Simulation summary

MACE-MPA-0 (machine-learned potential) predicts that ScAuSn in P6_3/mmc has a lowest zone-center optical phonon frequency (negative if imaginary) of -77.73 cm⁻¹. DFT (PBEsol) predicts that rock-salt ScAs in Fm-3m (at 5 gigapascals) has a cell parameter a of 5.329 Å, a mass density of 5.261 g/cm3, a nearest-neighbor distance averaged over all atoms of 2.665 Å, a shortest As–X distance (X in the first shell) of 2.665 Å, a maximum distance from As to its first-shell neighbors of 2.665 Å and a volume change of -4.779 %. As measured, ScAs (rock-salt, Fm-3m) at ambient pressure has a = 5.49 Å.